We ran r²SCAN on Pr6Pd13Cd4 (Im-3m) and found that its Bader volume averaged over Pr sites is 20.7 Å3, its Bader volume averaged over Pd sites is 20.8 Å3 and its Bader volume averaged over Cd sites is 20.4 Å3. We ran r²SCAN on NbW3 (P4/mmm) and found that its Bader volume averaged over Nb sites is 13.5 Å3 and its Bader volume averaged over W sites is 17.3 Å3.